First-principles data

## atomic P adsorbate on the Si-terminated Mo₃Si (110) facet, 1.5 P atoms/nm², most stable site
RPBE on rescaled rev-vdW-DF2 geometries results
remark: the same calculation in rev-vdW-DF2 missed its lab check on pure metals
energy of adsorption per phosphorus atom from PH₃ gas with 3/2 H₂ gas given off (negative for an exothermic process): -0.95 eV

## one Ar atom on free-standing monolayer 1H-MoS2 with a hole of one ring (three Mo and three S columns)
HSE06-D3(BJ) on r2SCAN+rVV10 geometries results
remark: r2SCAN+rVV10 missed its lab check on the few such cases measured; the empty sheet may be in a higher spin state
energy of the physisorbed state relative to the separated adsorbate and surface: -0.330 eV